{"compound": "tetragonal DyCuP2", "space_group": "I-4m2", "method": "GGA-PBEsol", "remark": "doubtful", "mean density of states in a window of roughly ±0.2 eV centred on E_F [states/eV per atom]": 1.654}